Calculated properties

| crystal | case | functional | remark | relative energy with respect to the ferroelectric Pca2_1 film [meV per formula unit] |
|---|---|---|---|---|
| P21/c monoclinic phase of HfO2 with Ce dopants occupying 6.25% of cation sites | lattice-matched to the polar phase's (001) plane under +1% biaxial strain, own minimum-energy orientation, cation disorder from a single Hf30Ce2O64 SQS | HSE06 on r²SCAN+rVV10 geometries | not checked against measurements | -47.2 |
| strontium-doped Hf0.5Zr0.5O2 in the polar Pca2_1 phase, Sr on 3.12% of cation sites with compensating V_O on 1.56% of O sites | lattice-matched to the polar phase's (001) plane under -1% biaxial strain, own minimum-energy orientation, cation disorder from a single Zr16Hf15SrO63 SQS | DFT-PBEsol | not checked against measurements | 0.0 |
| vacancy-compensated Gd-doped Hf0.5Zr0.5O2 in the antipolar Pbca structure, 12.5% Gd on cation sites, 3.12% V_O on O sites | lattice-matched to the polar phase's (111) plane under +2% biaxial strain, own minimum-energy orientation, cation disorder from a single Hf14Zr14Gd4O62 SQS | DFT-PBEsol | not checked against measurements; the polar phase is strongly distorted | -7.1 |
| antipolar orthorhombic Pbca ZrO2 with a tin cation fraction of 6.25% | lattice-matched to the polar phase's (111) plane under 0% biaxial strain, own minimum-energy orientation, cation disorder from a single Zr30Sn2O64 SQS | HSE06 on r²SCAN+rVV10 geometries | not checked against measurements | -2.6 |
| tetragonal (P42/nmc) phase of HfO2 doped with Al on 12.5% of cation sites, with 3.12% of the O sites vacant for charge compensation | lattice-matched to the polar phase's (111) plane under -2% biaxial strain, own minimum-energy orientation, cation disorder from a single Hf28Al4O62 SQS | r²SCAN+rVV10 | this method missed its lab check; a more distorted form of the stress-free polar phase is lower; the tetragonal cell is distorted, and is tetragonal only on average | -71.4 |
| tetragonal (P42/nmc) ZrO2 with In on 6.25% of the cation sites and compensating vacancies on 1.56% of the O sites | clamped to the polar phase's (001) plane at -2% biaxial strain, in its own lowest orientation, one quasi-random Zr30In2O63 cell | DFT-r2SCAN | the same calculation in r2SCAN+rVV10 missed its lab check | 8.4 |
| Hf0.5Zr0.5O2 (polar orthorhombic, No. 29) doped with La and Ta on 6.25% and 6.25% of the cation sites respectively | lattice-matched to the polar phase's (001) plane under -2% biaxial strain, own minimum-energy orientation, cation disorder from a single Hf14Zr14La2Ta2O64 SQS | HSE06 on r²SCAN+rVV10 geometries | not checked against measurements | -25.7 |
| vacancy-compensated Ga-doped ZrO2 in the antipolar Pbca structure, 6.25% Ga on cation sites, 1.56% V_O on O sites | lattice-matched to the polar phase's (001) plane under -2% biaxial strain, own minimum-energy orientation, cation disorder from a single Zr30Ga2O63 SQS | DFT (LDA) | not checked against measurements | -26.3 |
| polar orthorhombic (Pca21) HfO2 with Er on 6.25% of the cation sites and compensating vacancies on 1.56% of the O sites | clamped to the polar phase's (111) plane at 0% biaxial strain, in its own lowest orientation, one quasi-random Hf30Er2O63 cell | DFT-PBEsol | not checked against measurements | 0.0 |
| barium-doped HfO2 in the polar Pca2_1 phase, Ba on 6.25% of cation sites with compensating V_O on 3.12% of O sites | lattice-matched to the polar phase's (001) plane under +2% biaxial strain, own minimum-energy orientation, cation disorder from a single Hf30Ba2O62 SQS | DFT-r2SCAN | not checked against measurements | -18.2 |